| Crystal | Case | Method | Remark | Log10 of the uptake rate on H-terminated SiGe over that on SiO2 (400 °C) | Log10 of the uptake rate on H-terminated SiGe over that on SiO2 (500 °C) | Log10 of the uptake rate on H-terminated SiGe over that on SiO2 (600 °C) |
|---|---|---|---|---|---|---|
| Si0.5Ge0.5(100)-(2×1), with one H on each dimer atom versus amorphous SiO2 with 4.1 OH per nm² | initial uptake of Ge2H6 with no inhibitor, P_prec = 10 Pa | transition-state theory on ωB97M-V//r2SCAN+rVV10 (no better than guessing on published processes) | r2SCAN+rVV10 missed its lab check on sticking probabilities; first steps on ideal surfaces, not a film's selectivity; one patch of a glass that a learned potential made; the slab has a lower form; this approach missed its lab check on selectivity | -2.5 | -2.0 | -1.9 |